hexagonal Y$_{3}$Ir$_{2}$PtSn$_{3}$ (space group P-62m, No. 189) by DFT-r2SCAN => reflectance (450 nm) 47 %, reflectance (550 nm) 45 %, reflectance (633 nm) 49 %, reflectance (650 nm) 49 %